reduced-density amorphous InGaZnO<sub>4</sub> (ρ = 4.75 g cm⁻³), O atom (bonded to 2 Ga and 1 Zn at 1.86 to 1.94 Å), sample 7, generated by quenching, no defect introduced
functional: HSE06 on r2SCAN geometries
remark: such values missed their lab check; a learned potential made the glass
¹⁷O C_Q: 5.97 MHz